First-principles data

r²SCAN, calibrated run on Sc35FeSb18P18 in P3m1, No. 156, element: Fe finished: ⁵⁷Fe isomer shift = 0.74 mm/s
r²SCAN+rVV10, calibrated run on FeSb3C8N8H20F24 in P1, No. 1, element: Fe finished: ⁵⁷Fe isomer shift = -0.45 mm/s